Task: estimate the LAK on r²SCAN geometries result for an O atom (bonded to 2 In and 2 Zn; 3.24 Å from the defect) at interstitial H (charge +1; as a hydroxyl; nearest metals Ga at 2.5 Å, Zn at 2.7 Å, Zn at 2.7 Å, In at 2.8 Å and Zn at 2.8 Å) in a-InGaZnO4 (cooling rate 3 K/ps) (remark: such values missed their lab check; a learned potential made the glass; the sign means little, as η is near 1).
Answer: ¹⁷O quadrupolar coupling constant C_Q -1.18 MHz